DFT results

formula  space group  case  theory  remark  result
Cd$_{5}$ZnS$_{4}$Se$_{2}$  Cm  -  r2SCAN+D4  -  theoretical largest spacing between adjacent energy levels near the Fermi level 1.413 eV; theoretical energy of the lowest unoccupied state relative to the highest occupied state 1.413 eV
La$_{2}$Rh  R$\bar{3}$m  -  HSE06  -  DOS within ~0.2 eV of E$_{F}$ 0.888 states/eV per atom; avg. Fermi velocity v$_{F}$ 4.007 10⁵ m/s
IrAsTe  -  (010)-oriented film, thickness of about 12 Å, with substitution of the outermost Te by Se  r2SCAN  -  EA 4.6 eV
NpI$_{3}$  P6$_{3}$/m  (0001) surface plane, 6.8-Å-thick slab  PBEsol  not the ground state  average nearest-neighbor distance 3.119 angstrom; height difference between the highest and lowest nuclei in the film 5.074 angstrom; shortest interatomic distance 3.085 angstrom
Si$_{3}$Ge$_{2}$Sn  Cm  (010) surface plane, 8.0 Å slab, dangling bonds saturated with H  vdW-DF2  -  valence band maximum below the vacuum level 5.0 eV
Pb$_{6}$S$_{5}$Te  C2/m  -  PET-OMAD-S (machine-learned potential)  -  volume per atom 27 Å^3/atom
Hf$_{2}$ZrSnSe$_{8}$  P3m1  In-for-Sn substitution (InSn), 1 out of 4  HSE06+D3(BJ)  doubtful: it includes the strain energy of another functional's geometry  substitution energy 0.6 eV
CdHg3Se2Te2  R3m  (11-20) surface, 8.9 Å film  BEEF-vdW  -  theoretical smallest direct gap 0.810 eV
Zr$_{2}$RuGa$_{8}$  P4/mmm  Sn-for-Ga substitution (SnGa) (site 2 of 3), 1 out of 32  r2SCAN+SOC  doubtful: it includes the strain energy of another functional's geometry  substitution energy 0.8 eV
Y$_{3}$Cu$_{4}$Zn$_{2}$  C2/m  (110) surface plane, 11.6-Å-thick slab  r2SCAN  -  DOS within ~0.2 eV of E$_{F}$ 0.702 states/eV per atom
Mn$_{2}$Ga  I4/mmm  -  PBEsol  -  volume per atom 11 Å^3/atom
KAs2  C2/m  (010) surface, 10.9 Å film  HSE06  -  theoretical energy gap 0.7 eV
TlSe-type InGaTe2  I4/mcm  Rh substituting for In, 1 in 8  r2SCAN+rVV10  -  net spin magnetic moment per cell 1.943 μB; highest spin magnetic moment among all atomic sites 1.572 μB
tetragonal BeAg2I4  I-42m, no. 121  -  HISS  -  conduction-band effective mass 0.27 m0
Li3IrO4  P-1  -  BLYP  -  highest spin magnetic moment among all atomic sites 1.009 μB
La$_{2}$YNi$_{2}$B$_{2}$N$_{3}$  I4/mmm  -  PBEsol  -  formation enthalpy -1.2 eV per atom
FeC6Sn2N6  P-3  -  rVV10  -  conduction-band effective mass 1.55 m0
Zn$_{3}$S$_{2}$Se  Cmc2$_{1}$  (110) surface plane, 7.6-Å-thick slab  vdW-DF2  -  valence band maximum below the vacuum level 6.4 eV
ScSe$_{2}$  P$\bar{1}$  2D form, 1-layer  HSE06+BSE  -  exciton binding energy (lowest direct state) 1.165 eV; energy of the lowest optically active exciton 1.771 eV
RbBeCl3  Cmc21  -  HSE06  -  formation enthalpy -1.8 eV per atom
Hf$_{3}$MnIr$_{2}$  P4/mmm  -  r2SCAN  -  DOS within ~0.2 eV of E$_{F}$ 0.381 states/eV per atom
MnAl$_{5}$  P6$_{3}$22  (10$\bar{1}$0) surface plane, 8.2-Å-thick slab  r2SCAN  doubtful: it includes the strain energy of another functional's geometry  surface energy σ 1.7 J m-2
BaCaPb  P4/nmm  (101) surface plane, 17.8-Å-thick slab  PBEsol  -  EA 3.7 eV
CaY$_{3}$Ag$_{4}$  P4/mmm  -  TM  -  DOS within ~0.4 eV of E$_{F}$ 0.756 states/eV per atom